At the DFT-HSE06 level, SnZrS4 (space group P-3m1, trigonal) shows a calculated band gap of 1.8 eV.

At the DFT-PBEsol level, hexagonal Y2O2S (space group P-3m1) shows a lowest optical phonon at the zone centre (negative if imaginary) of 140.7 cm⁻¹.

According to DFT-PBEsol, Sn3N4 (space group P31c) has a volume of 17 Å³/atom.

According to DFT-PBEsol, a two-dimensional crystal of InTe (remark: without LO-TO splitting) has a highest zone-center phonon of 204 cm-1.